First-principles data

- α-cristobalite SiO₂(101) with 4.9 single Si-OH groups per nm², reaction O-H* + Ir(EtCp)(cod) → O-Ir(cod)* + EtCpH (first ligand exchange; cod = 1,5-cyclooctadiene), 1.63 nm² cell: rev-vdW-DF2//r2SCAN+rVV10 (remark: r2SCAN+rVV10 missed its lab check on barriers; the saddle may be that of another motion) surface reaction barrier from the adsorbed reactant, E_act 1.38 eV, ETS relative to separated reactants 0.58 eV, reverse reaction barrier relative to the adsorbed product state 0.55 eV, overall barrier height, largest energy difference between any state and a later, higher one, counting desorption 2.28 eV
- bare W(110), Ru atom (bonded to 7 C, and to 3 W of the surface) of intact adsorbed (2,4-dimethylpentadienyl)(ethylcyclopentadienyl)ruthenium, coverage 0.88 per nm²: r2SCAN ΔSCF on r2SCAN+rVV10 geometries (remark: not checked against measurements; partly dissociated, with a bond stretched by over 18%; less sure for a transition metal in a compound) core-level Ru 3d5/2 binding-energy shift (relative to Ru bonded to 10 C in gaseous Ru(EtCp)(dmpd), after adding the adsorbate-free surface's work function) -0.62 eV, initial-state part of the Ru 3d5/2 shift (relative to Ru bonded to 10 C in gaseous Ru(EtCp)(dmpd), after adding the adsorbate-free surface's work function) 2.10 eV, final-state (screening) part of the Ru 3d5/2 shift (relative to Ru bonded to 10 C in gaseous Ru(EtCp)(dmpd), after adding the adsorbate-free surface's work function) -2.72 eV